First-principles data

According to HSE06, a neutral Se vacancy (next to 1 Cd and 3 Zn) in Cd2Zn3SSe4 (space group C2) (40-atom cell, from the pure elements) has a formation energy E<sub>f</sub> of 3.45 eV.